Relaxed structures from a DFT study of cleavage through a sheet of Zr on Mo sites in the (100) plane of Mo (Im-3m); 2.52 Zr per nm² or 1 per 4 primitive cells of the plane, neutral cell, cut between atomic planes 1.58 Å apart

They can include metastable forms, forms that only their symmetry keeps from distorting, and reference structures, such as a clean host or a free molecule. Many lattices were held, and may come from another functional. Learned potentials proposed many of the starting structures, and made any amorphous part.

A slab (39 Mo and 1 Zr atoms), relaxed in r2SCAN with the first 8 atoms held:
40
Lattice="6.3028 0 0 0 6.3028 0 0 0 26.7" pbc="T T F"
Mo 1.576 1.575 12.553
Mo 4.728 1.575 12.553
Mo 1.576 4.727 12.553
Mo 4.728 4.727 12.553
Mo 0 0 14.128
Mo 3.152 0 14.128
Mo 0 3.151 14.128
Mo 3.152 3.151 14.128
Mo 1.403 1.402 6.367
Mo 4.903 1.749 6.366
Mo 4.556 4.555 6.368
Mo 1.75 4.903 6.366
Mo 3.166 0.012 7.8
Mo 3.144 3.143 7.801
Mo 0.013 3.165 7.8
Mo 6.296 6.295 7.801
Mo 1.575 1.574 9.406
Mo 4.732 1.58 9.408
Mo 1.58 4.731 9.408
Mo 4.728 4.727 9.408
Mo 0.003 0.002 10.968
Mo 3.155 0.002 10.964
Mo 0.003 3.155 10.964
Mo 3.153 3.152 10.966
Mo 1.575 1.574 15.71
Mo 4.725 1.568 15.707
Mo 1.569 4.724 15.707
Mo 4.722 4.721 15.698
Mo 3.154 0.006 17.259
Mo 3.145 3.144 17.31
Mo 0.007 3.153 17.259
Mo 6.295 6.294 17.286
Mo 4.712 4.711 18.845
Mo 1.561 1.56 18.887
Mo 4.736 1.573 18.872
Mo 1.574 4.735 18.872
Mo 3.289 0.167 20.271
Mo 0.168 3.288 20.271
Mo 6.12 6.119 20.299
Zr 3.142 3.141 20.701

A periodic cell of the crystal with a sheet of the guest (Mo39Zr), relaxed in r2SCAN with its height free:
{"group": "P4/mmm", "cell": {"a": 6.303, "c": 15.831}, "sites": [["Mo", "1b", 0, 0, 0.5], ["Mo", "2e", 0, 0.5, 0.5], ["Mo", "2g", 0, 0, 0.1003], ["Mo", "2g", 0, 0, 0.3005], ["Mo", "2h", 0.5, 0.5, 0.0992], ["Mo", "2h", 0.5, 0.5, 0.2984], ["Mo", "4i", 0, 0.5, 0.0996], ["Mo", "4i", 0, 0.5, 0.2987], ["Mo", "4j", 0.25, 0.25, 0], ["Mo", "8r", 0.2468, 0.2468, 0.3978], ["Mo", "8r", 0.2501, 0.2501, 0.199], ["Zr", "1d", 0.5, 0.5, 0.5]]}
